{"formula": "Zn diffusion along the (11-21)[1-100] symmetric tilt grain boundary in hcp Ru", "xc": "GGA-PBEsol", "remark": "the same calculation in r2SCAN missed its lab check", "segregation energy relative to the most stable site in bulk Ru (negative = favourable) [eV]": -0.62}